film of P-4m2 AlGaAs2(100) [zincblende (110)] on P-4m2 InGaAs2(112) [zincblende (110)], fit 3 by r2SCAN+rVV10 (remark: not checked against measurements) => valence offset (film less substrate) -0.39 eV, conduction offset (film less substrate) 0.75 eV